Simulation summary

Ti3VAl2N2 in P3m1, (01-11) surface; r²SCAN; γ_surf 2.02 J/m^2
Ir7Pt in Fm-3m, (211) facet; r²SCAN; γ_surf 2.78 J/m^2
Bi3SiS6 in Cmc21, (010) facet; r²SCAN+rVV10; γ_surf 0.24 J/m^2
Au2TlSb2 in C2/m, (40-1) facet; r²SCAN+rVV10; γ_surf 0.50 J/m^2
Ti2WIn in Fm-3m, (331) facet; r²SCAN; γ_surf 2.20 J/m^2
Hf3B3C in Cmcm, (111) surface; r²SCAN; γ_surf 2.46 J/m^2
Gd3LuTa12O36 in Cm, (110) facet; r²SCAN (remark: may be polar); γ_surf 1.64 J/m^2
defect chalcopyrite zinc aluminum telluride, (100) facet; r²SCAN+rVV10; γ_surf 0.56 J/m^2